RuNiGe2 in Pmn21, No. 31; r²SCAN; longest Ni–neighbour distance in the first coordination sphere 2.581 Å
ordered NiGe0.5Si0.5 in Pmn21, No. 31, [001] axis strained uniaxially by +1.5%; GGA-PBEsol; longest Ni–neighbour distance in the first coordination sphere 2.837 Å; average lateral strain -0.512 %
MnFePdNi5 in Immm, No. 71, under biaxial strain of +1.2% in the (010) plane; GGA-PBEsol; longest Ni–neighbour distance in the first coordination sphere 2.559 Å; perpendicular strain ε⊥ along the (010) normal -0.780 %
NiCu in C2/m, No. 12, [010] axis strained uniaxially by -1.2%; LDA; longest Ni–neighbour distance in the first coordination sphere 2.479 Å; average lateral strain 0.392 %